Computed values

rev-vdW-DF2 run on H* on Ru(0001) with 9.8 pre-adsorbed CH* per nm², 1.02 nm² of surface per periodic cell finished: shortest bond from adsorbate H to surface Ru = 1.84 Å